According to rSCAN, zinc-blende AlP has an electron band mass of 0.32 m_0. At the PBEsol level, rhombohedral AlGaN2 (R3m) (-1% [1-100] uniaxial strain) shows a polycrystalline longitudinal sound velocity of 8.551 km s⁻¹, a polycrystalline shear wave velocity of 4.836 km s⁻¹ and a θD from the mean sound velocity of 722.4 K.